| formula | case | theory | remark | result |
|---|---|---|---|---|
| adsorbate-free Si(001)-(2×1) strained biaxially by +3.0% in the surface plane | reaction Si2H6(g) → SiH3* + SiH3* (dissociative adsorption; the two halves go to facing atoms of two dimer rows) at whichever two nearby dimer atoms give the lowest path (bare Si and bare Si), 2.51 nm² supercell | r2SCAN+rVV10 | a bare dimer is flat rather than buckled in some state; on this stretched face a flat dimer may be lower | change in activation energy on including ZPE, with the adsorbed state as the initial state -0.02 eV; ZPE correction to the transition state energy, referenced to the separated reactants 0.00 eV; ZPE correction to the adsorption energy of the unreacted adsorbed state 0.02 eV; ZPE(product) − ZPE(separated reactants) 0.05 eV |
| 4H-SiC(000-1) with bilayer-height steps and H termination away from the reaction site | reaction Cl* + H* → HCl(g) (recombinative desorption) at an atom of a step's edge and a top atom bonded to it (Si-Cl and C-H), 2.62 nm² supercell | r2SCAN+rVV10 | the saddle may be that of another motion | change in activation barrier due to zero-point energy -0.14 eV |